| Compound | Case | Functional | Remark | Result |
|---|---|---|---|---|
| a free-standing (001) film of 2 cation layers cut from tetragonal (P42/nmc) HfO2 | indexed on a 3.6 × 3.6 × 5.2 Å cell, with 2 H2O taken up on each face per 25 Å² cell | HSE06 on r2SCAN+rVV10 geometries | not checked against measurements; the film left that phase as it relaxed, and what it became depends on the search; sensitive to the arrangement of H; the k-mesh can miss a band edge | average ionization potential of the two surfaces 6.38 eV; E_vac − E_CBM averaged over both faces 0.75 eV; calculated band gap Eg (counting any surface states) 5.63 eV |
| free-standing (110) slab of monoclinic (P21/c) ZrO2 with 8 cation layers | each surface carrying 3 added NH3 per 39 Å² | one-shot HSE06 on r2SCAN+rVV10 orbitals and geometries | this method missed its lab check; some molecules are loosely bound and turn easily; sensitive to the arrangement of H; the k-mesh can miss a band edge | ionisation energy from the bulk band edge (mean of both faces) 6.28 eV |
| (0001) slab in vacuum with 6 cation layers cleaved from bulk wurtzite ZnO (space group P6_3mc) | 2×2 supercell, 2 NH2⁻ adsorbed on the positive surface and as many H⁺ on the negative surface per 36 Å² cell | one-shot HSE06 on r2SCAN+rVV10 orbitals and geometries | not checked against measurements; sensitive to the arrangement of H; the k-mesh can miss a band edge | ionization energy (IE) of the surface toward which the polarization points 5.68 eV; IP on the negative side of the polarization 5.88 eV; electron affinity of the positive polar surface 2.94 eV; electron affinity (negative polarization face) 3.14 eV; calculated band gap Eg (counting any surface states) 2.74 eV |
| substrate-free Hf0.5Zr0.5O2 film 6 cation layers thick, cut parallel to the (001) plane of the tetragonal P42/nmc crystal | indexed on a 3.6 × 3.6 × 5.2 Å cell, Hf and Zr in alternate planes, in-plane lattice relaxed, with areas as cut, bare | r2SCAN+rVV10 | not checked against measurements; the film left that phase as it relaxed, and what it became depends on the search; the k-mesh can miss a band edge | average ionization potential of the two surfaces 8.39 eV; E_vac − E_CBM averaged over both faces 3.89 eV; calculated band gap Eg (counting any surface states) 4.50 eV |
| a free-standing (100) film of 6 cation layers cut from θ (C2/m) Al2O3 | indexed on a 11.8 × 2.9 × 5.6 Å cell, bare | one-shot HSE06 on r2SCAN+rVV10 orbitals and geometries | not checked against measurements; the k-mesh can miss a band edge | average ionization potential of the two surfaces 7.97 eV; E_vac − E_CBM averaged over both faces 1.81 eV; calculated band gap Eg (counting any surface states) 6.16 eV |
| free-standing fluorite (Fm-3m) CeO2(100) slab with 6 cation layers | each surface carrying 3 added H2O per 29 Å² | r2SCAN+rVV10 | the same calculation in HSE06 missed its lab check; some molecules are loosely bound and turn easily; sensitive to the arrangement of H; the k-mesh can miss a band edge | bulk-based ionization potential (IP) of the surface with higher E_vac 7.01 eV; ionisation energy I from bulk Ev at the face with lower E_vac 6.73 eV |
| free-standing (01-11) film of 6 cation layers cut from hexagonal (P-3m1) La2O3 | planes indexed in a 3.9 × 3.9 × 6.1 Å lattice, (2×1) surface mesh, loading of 5 HF/55 Å² on each face | r2SCAN+rVV10 | not checked against measurements; sensitive to the arrangement of H; the k-mesh can miss a band edge | average ionization potential of the two surfaces 6.01 eV; E_vac − E_CBM averaged over both faces 1.72 eV; calculated band gap Eg (counting any surface states) 4.29 eV |
| a free-standing (0001) film of 3 cation layers cut from wurtzite (P63mc) AlN | 2×2 cell, with 3 × (F⁻ added on the positive face and H⁺ added on the negative face) per 33 Å² cell | one-shot HSE06 on r2SCAN+rVV10 orbitals and geometries | this method missed its lab check; sensitive to the arrangement of H; the k-mesh can miss a band edge | ionization energy (IE) from the bulk VBM at the face with positive polarization charge 9.80 eV; depth of the bulk valence band maximum below the vacuum level of the negative polar face 5.15 eV |
| freestanding rutile-type SnO2 (P42/mnm) nanosheet with (100) faces and a thickness of 6 cation layers | 1:1 replacement of oxygen by NH, 2 per side in a 30 Å² (2×1) cell | one-shot HSE06 on r2SCAN+rVV10 orbitals and geometries | not checked against measurements; sensitive to the arrangement of H; the k-mesh can miss a band edge | depth of the valence band maximum below the higher of the two surface vacuum levels 7.52 eV; depth of the valence band maximum below the lower of the two surface vacuum levels 6.47 eV |
| free-standing β-Ga2O3 (100) slab (C2/m phase) with 4 cation layers | 12.2 x 3.0 x 5.8 Å reference cell for hkl, uncovered surfaces | one-shot HSE06 on r2SCAN+rVV10 orbitals and geometries | this method missed its lab check; the k-mesh can miss a band edge | ionisation energy from the bulk band edge (mean of both faces) 8.20 eV |
| substrate-free HfO2 film 6 cation layers thick, cut parallel to the (101) plane of the tetragonal P42/nmc crystal | indexed on a 3.6 × 3.6 × 5.2 Å cell, 1×2 cell, bare, doped with 2 Al for Hf and 1 O vacancy per 89 Å² cell, dopants in the second cation layer | r2SCAN+rVV10 | not checked against measurements; the doped film is only metastable; the k-mesh can miss a band edge | ionization potential (IP) at the face nearest the dopants 6.47 eV; ionization energy (IE) on the side opposite the dopants 7.27 eV; electron affinity χ on the dopant side 1.91 eV; EA (far face) 2.71 eV; calculated band gap Eg (counting any surface states) 4.56 eV |
| a free-standing (210) film of 19 cation layers cut from rock salt (Fm-3m) MgO | bare | one-shot HSE06 on r2SCAN+rVV10 orbitals and geometries | this method missed its lab check; the k-mesh can miss a band edge | ionisation energy from the bulk band edge (mean of both faces) 6.42 eV |
| a free-standing (0001) film of 4 cation layers cut from layered hexagonal (P63/mmc) GaN | indexed on a 3.3 × 3.3 × 4.7 Å cell, bare | HSE06 on r2SCAN+rVV10 geometries | not checked against measurements; the k-mesh can miss a band edge | depth of the valence band maximum below the higher of the two surface vacuum levels 5.78 eV; depth of the valence band maximum below the lower of the two surface vacuum levels 5.75 eV; E_vac − E_CBM at the surface with the higher vacuum level 2.81 eV; EEA on the low-vacuum-level side of the slab 2.78 eV; calculated band gap Eg (counting any surface states) 2.97 eV |
| freestanding rutile-type GeO2 (P42/mnm) nanosheet with (110) faces and a thickness of 4 cation layers | 2×1 supercell, 2 H2O adsorbed on each surface per 36 Å² cell | r2SCAN+rVV10 | not checked against measurements; sensitive to the arrangement of H; the k-mesh can miss a band edge | average ionization potential of the two surfaces 7.17 eV; E_vac − E_CBM averaged over both faces 4.23 eV; calculated band gap Eg (counting any surface states) 2.94 eV |